First-principles data

P3121 GaPO4(10-10) on Pna21 MgSiN2(010); r2SCAN+rVV10; work of interfacial separation 1.49 J/m^2; shortest distance across the interface 1.68 Å; interface dipole (ID) 2.12 eV
I-4 Cu2ZnSnS4(001) on P42/nmc HfO2(001), fit 2; r2SCAN+rVV10 with HSE06 band edges; VBO (Cu2ZnSnS4 − HfO2) 3.58 eV; CBO (Cu2ZnSnS4 − HfO2) -1.39 eV
B1 ThSe(100) deposited on trigonal PtS2(0001); r2SCAN+rVV10; shortest distance across the interface 2.53 Å; interface dipole (ID) -3.24 eV
I4/mmm La2BiO2(101) on R-3m RbLaO2(10-14); r2SCAN+rVV10; shortest distance across the interface 2.35 Å; interface dipole (ID) 1.87 eV
face-centered cubic Pt(111) deposited on tetragonal Pt3Ge(101); r2SCAN+rVV10; work of interfacial separation 3.63 J/m^2; shortest distance across the interface 2.60 Å; contact potential 0.454 eV
body-centered cubic Ta(100) deposited on rhombohedral AgScO2(01-12); r2SCAN+rVV10 (remark: this method failed a lab check: work of separation); work of interfacial separation 2.89 J/m^2
face-centered cubic Al(100)/tetragonal KAlF4(001) interface; r2SCAN+rVV10 with HSE06 band edges (remark: this method failed a lab check: a barrier's change between two metals on one substrate); n-type Schottky barrier height 5.71 eV; p-type Schottky barrier height 3.99 eV
L12 ScRh3(100)/hexagonal CuScO2(11-20) interface; r2SCAN+rVV10 with HSE06 band edges (remark: this method failed a lab check: a barrier's change between two metals on one substrate); n-type Schottky barrier height 1.66 eV; p-type Schottky barrier height 1.99 eV